Calculated properties

DFT (LDA) run on GaSb [I-4m2], neutral Sb vacancy, 32-atom cell, Ga-rich (remark: doubtful: it includes the strain energy of another functional's geometry) finished: formation energy = 1.41 eV
PET-OMat-S+D3(BJ) (machine-learned potential) run on ordered Ga0.375Al0.625Sb [Cm] finished: elastic Debye temperature = 266.0 K